- (-111)-oriented monoclinic ZrO2 after surface hydroxylation (4.5 × 10¹⁴ OH/cm² in bridging sites), Zr atom (in C2H7NOZr; bonded to O and N, and to 3 O of the surface) of the adsorbed product of the step (O)2Zr(NMe2)2* + H2O → (O)2Zr(NMe2)(OH)* + HNMe2 (earlier: Zr(NMe2)4 binds at O-H and loses NMe2 as HNMe2, then the grafted group loses NMe2 as HNMe2 to another O-H), coverage 0.75 per nm²: HSE06 ΔSCF on r²SCAN+rVV10 geometries (remark: its lab check passed, but had no case like this; the product may have lower forms; less sure for a transition metal in a compound) XPS chemical shift of Zr 3d5/2 from the substrate component -0.38 eV